First-principles data

Formula; Symmetry; Theory; E_f [eV atom⁻¹]
CaLaPd2; Pmc2_1, orthorhombic; DFT (r2SCAN); -0.8
Mg35Mn4GeO40; Cm; r2SCAN+U; -2.9
W4Ga; Fmmm, orthorhombic; DFT (r2SCAN); 0.0
Ca4IrIn; F-43m, cubic; DFT (PBEsol); -0.3
Li12Ag36Po5Te2; P-3, trigonal; DFT (r2SCAN); -0.3
Na2Cd; P6_3/mmc, hexagonal; r2SCAN+rVV10; 0.0
L10 PtZn; -; DFT (r2SCAN); -0.6
Na2HfMoO6; P2_1/c, monoclinic; DFT (r2SCAN); -2.6
YbCoSi; Pnma, orthorhombic; DFT (r2SCAN); -0.5
KMg2Be5P5; P6_3/mmc, hexagonal; r2SCAN+rVV10; -0.5
Mg5Cd3Hf4O16; Pm, monoclinic; r2SCAN+rVV10; -2.9
ThHf2Se6; P-31m, trigonal; r2SCAN+rVV10; -1.6